DFT results

[LDA] Ca3Al2Te6 (R3): calculated E_gap = 0.97 eV
[DD-r2SCANH] Ca₂Ga₂Al₂Se₇S (Pm): calculated E_gap = 2.51 eV
[r2SCAN-L] ScAlSn (Cmcm): calculated E_gap = 0.00 eV
[r2SCAN+D3(BJ)-ATM] Rb₂MgGeO₄ (I4̄): calculated E_gap = 4.31 eV